According to transition-state theory on optB88-vdW//r2SCAN+rVV10, the reaction RuCpEt(CO)2 → Ru(C5H5)Et(CO)* + CO (RuCpEt(CO)2 = dicarbonyl(cyclopentadienyl)(ethyl)ruthenium) at a full inhibitor layer of bis(dimethylamino)dimethylsilane (bound by SiMe2(NMe2)2 + H* → SiC4H12N* + C2H7N; 2.1 per nm²) on amorphous SiO2 with 4.1 OH per nm² (1.45 nm² cell, gas at 10 Pa) (remark: not checked against measurements; from a constrained structure, not a true saddle; one patch of a glass that a learned potential made; the slab has a lower form; with estimated vibrations) has a lg(r_net / s⁻¹) per site, competing pathways excluded, T = 150 °C of -22.4, a lg(r_net / s⁻¹) per site, competing pathways excluded, T = 250 °C of -18.3 and a lg(r_net / s⁻¹) per site, competing pathways excluded, T = 350 °C of -15.5.

According to transition-state theory on rev-vdW-DF2//r2SCAN+rVV10, the reaction Ru(EtCp)2 → Ru(EtCp)* + EtCp* (Ru(EtCp)2 = bis(ethylcyclopentadienyl)ruthenium) at a full inhibitor layer of octylphosphonic acid (bound by OctPO3H2 → PC8H18O3* + ½ H2; 5.4 per nm²), less one molecule per cell, on bare Cu(111) (1.48 nm² cell, gas at 10 Pa) (remark: not checked against measurements; a surface atom is drawn up, over an unknown barrier; an inhibitor lifts off the surface, over an unknown barrier; from a constrained structure, not a true saddle; includes a rearrangement of the surface; the final products' energy is unknown; the inhibitors move aside, over an unknown barrier; the reference layer relaxed to a lower form; with estimated vibrations) has a lg(r_net / s⁻¹) per site, competing pathways excluded, T = 150 °C of -51.0, a lg(r_net / s⁻¹) per site, competing pathways excluded, T = 250 °C of -41.4 and a lg(r_net / s⁻¹) per site, competing pathways excluded, T = 350 °C of -34.8.